At the MACE-MPA-0 (machine-learned potential) level, K₂ZrTaN₆ (Fm-3m) shows a formation enthalpy of 0.18 eV per atom.
According to vdW-DF-C09, CSe2 (R-3c) (remark: doubtful: it includes the strain energy of another functional's geometry) has a formation enthalpy of 0.86 eV per atom.
According to PBEsol, ordered Sn₀.₅Ge₀.₅Se (Imma) has a formation enthalpy of -0.33 eV per atom.
According to PET-OMat-S (machine-learned potential), ZrNb₂Si₂C₅ (P3m1) (ordering with P3m1 symmetry, 30% of pairs unlike) has a formation enthalpy of 0.04 eV per atom.
According to PBEsol, AgRa₂ReO₆ (Fm-3m) has a formation enthalpy of -1.99 eV per atom.
According to AM05, PbBiSe2F (P4/nmm) (remark: doubtful: it includes the strain energy of another functional's geometry) has a formation enthalpy of -1.00 eV per atom.
According to PBEsol, K₃MgZn₂Sb₃O₁₂ (C2) has a formation enthalpy of -1.58 eV per atom.
According to WC, CrW3C2N2 (P3m1) (remark: doubtful: it includes the strain energy of another functional's geometry) has a formation enthalpy of -0.29 eV per atom.
At the r2SCAN+rVV10 level, LaGeBi2 (P4/mmm) shows a formation enthalpy of -0.50 eV per atom.
According to PET-OMat-S (machine-learned potential), La₃PbB (Pm-3m) has a formation enthalpy of -0.31 eV per atom.
According to HSE06, Pt₄Ni₃PdAu₄Al₄ (I4mm) has a formation enthalpy of -0.58 eV per atom.
According to PET-OMat-S (machine-learned potential), MnCoNi₂ (C2/m) has a formation enthalpy of 0.01 eV per atom.
At the MS2 level, Pb₂CoWO₆ (C2/m) (remark: doubtful: it includes the strain energy of another functional's geometry) shows a formation enthalpy of -1.61 eV per atom.
According to rev-vdW-DF2, ZrSn2Se6 (P-31m) has a formation enthalpy of -0.60 eV per atom.
At the LDA level, YSeCl (Pmmn) (remark: doubtful: it includes the strain energy of another functional's geometry) shows a formation enthalpy of -2.16 eV per atom.
According to PET-OMAD-S (machine-learned potential), TiNbSe (P4/nmm) (remark: doubtful: it includes the strain energy of another functional's geometry) has a formation enthalpy of -0.80 eV per atom.
At the LDA level, NbSn2S6 (C2/m) (remark: doubtful: it includes the strain energy of another functional's geometry) shows a formation enthalpy of -0.68 eV per atom.
At the PBEsol level, Co4PdMn (Cm) (remark: doubtful) shows a formation enthalpy of 0.11 eV per atom.
According to BEEF-vdW, NbMoCo₁₀ (R-3) has a formation enthalpy of 0.05 eV per atom.
According to OFR2, In₂B₂P₃As (P3m1) (remark: doubtful: it includes the strain energy of another functional's geometry) has a formation enthalpy of 0.04 eV per atom.
According to MACE-MPA-0 (machine-learned potential), SbS (P-3m1) (remark: doubtful: it includes the strain energy of another functional's geometry) has a formation enthalpy of -0.16 eV per atom.
According to r2SCAN, ordered Ga₀.₂Al₀.₈As₀.₂Sb₀.₈ (Imm2) has a formation enthalpy of -0.29 eV per atom.
According to LDA, V2CrB6 (P6/mmm) (remark: doubtful: it includes the strain energy of another functional's geometry) has a formation enthalpy of -0.65 eV per atom.
At the SCAN level, HfWS2Te2 (P3m1) (remark: doubtful: it includes the strain energy of another functional's geometry) shows a formation enthalpy of -0.67 eV per atom.